{"formula": "structurally distorted (100)-oriented cubic TaN with a bare surface", "case": "surface N atom (bonded to 5 Ta, and to Si of the adsorbate; 0.4 Å below the adsorbate-free surface's top heavy atom) beside reacted SiH4 (split into SiH2 (on N and Ta) and 2 × H (on Ta)), coverage 0.65 per nm²", "xc": "r2SCAN on r2SCAN+rVV10 geometries", "remark": "the thin slab distorts; the surface is metastable, as it has a lower form; other products may be lower", "ground-state partial charge on N from Bader analysis [e]": -1.95, "Bader charge on core-ionised N, counting the hole's positive charge [e]": -1.58}
{"formula": "MoF4 adsorbed on Mo/Si-terminated tetragonal MoSi2(110)", "xc": "rev-vdW-DF2", "ΔE_ZPE upon adsorption [eV]": 0.05, "net Bader charge of the adsorbate [e]": -1.10, "work function shift on adsorption at 1 adsorbate per 1.25 nm² [eV]": 0.49, "highest harmonic vibrational frequency of the adsorbate [cm^-1]": 568}
{"formula": "hexagonal GeO2", "case": "substitutional F impurity at the O site (FO), charge 0, spin 1/2, about C1 symmetry, nucleus: O with 2 Ge at 1.74 to 1.78 Å, 1.78 Å from the atom with the most spin", "xc": "r2SCAN on HSE06 geometries", "remark": "this charge is never the stable one; in a test radical the isotropic part was over 25% off the all-electron value", "¹⁷O isotropic hyperfine coupling constant [MHz]": -62.4, "¹⁷O anisotropic HFCC A_aniso (A∥ = A_iso + 2A_aniso) [MHz]": -19.9}
{"formula": "wurtzite AlN with Dy on 25% of the cation sites", "case": "stress-free, one quasi-random Al36Dy12N48 cell", "xc": "r2SCAN meta-GGA", "stiffened longitudinal acoustic velocity along c [km/s]": 7.57}
{"formula": "amorphous InGaZnO4 with 6.9 OH groups/nm²", "case": "C atom (bonded to O and 2 C) of intact adsorbed hexafluoroacetylacetone (enol), coverage 0.86 per nm²", "xc": "HSE06 ΔSCF on r2SCAN+rVV10 geometries", "remark": "its lab check passed, but had no case like this; one small patch, and a learned potential made the glass; the surface is metastable, as it has a lower form; at best metastable, as a reacted form is lower; a bond of the surface opens", "C 1s core-level binding energy (CLBE, from the surface's pre-adsorption vacuum level, aligned to one measured peak) [eV]": 291.80}
{"formula": "CSL Σ3 symmetric tilt grain boundary on (111), tilt axis [1-10], in fcc Ag", "xc": "r2SCAN meta-GGA", "r_max of interstitial sites (site centre to nearest nucleus) [angstrom]": 2.05}
{"formula": "Ir", "sg": "Fm-3m", "case": "A step (close-packed, with a square microfacet) on the (111) surface, unreconstructed, one layer high, from the vicinal (223) surface with terraces 11.0 Å wide", "xc": "r2SCAN+rVV10 on rescaled PBEsol geometries", "remark": "this method missed its lab check", "energy to form one repeat length of step edge [meV]": 725, "formation energy per unit length of step edge [meV/Å]": 266.5}
{"formula": "otherwise unpassivated Si(001)-(2×1)", "case": "reaction Si2H5* → SiH2* + SiH3* (decomposition of an adsorbed fragment; the group's SiH3 moves to a surface Si atom that is three or more bonds from its site, and its Si atom bonds to a surface Si atom that is two bonds from its site) at the two atoms of one dimer (Si-Si2H5 and Si-H), 2.36 nm² cell", "xc": "rev-vdW-DF2//r2SCAN+rVV10", "remark": "not checked against measurements", "E_rxn to the product, at the best site located [eV]": -0.82}